Calculated properties

compound & space group & system & method & result \\
\hline
CuAu$_{2}$ & P$\bar{3}$m1, #164 & (0001) facet, 6.6 Å thick & PET-OMat-S (machine-learned potential) & E$_{surf}$ 0.64 J m-2 \\
NiCo & Pmmn, #59 & (0 0 1) facet, 17.1 Å thick & MACE-MPA-0 (machine-learned potential) & E$_{surf}$ 3.20 J m-2 \\
CaKCO$_{3}$F & P$\bar{6}$m2, #187 & (11$\bar{2}$0) facet, 7.7 Å thick & PBE & IP 5.68 eV \\
ZnCrMg$_{6}$O$_{8}$ & P4/mmm, #123 & phosphorus on the oxygen site (next to 4 Mg and 2 Zn), substituted fraction x = 1/16 & r²SCAN & mean density of states in a window of roughly ±0.4 eV centred on E$_{F}$ 0.035 states/eV per atom; spin polarization near the Fermi level 99.75 %; net spin magnetic moment per cell 7 Bohr magnetons; largest local spin magnetic moment μ$_{spin}$ 2.801 Bohr magnetons \\